magnesium tantalum nitride MgTa₂N₄ in Cmcm by r2SCAN → highest vibration at Γ, without the longitudinal shift 869 cm⁻¹, lowest optical vibration 22 cm⁻¹, root-mean-square frequency of the vibrations 423 cm⁻¹